Calculated properties

compound	space group	case	method	result
Zr5CuPb3	P6_3/mcm, #193	(10-10) plane strained biaxially by -0.5%	PBE	volume 22.0 Å³/atom
In3AlSb3As	Pm, #6	+2.4% axial strain in the [010] direction	MACE-MPA-0 (machine-learned potential)	energy relative to the unstrained cell 2.898 meV/atom; uniaxial stress, positive in tension 1.179 GPa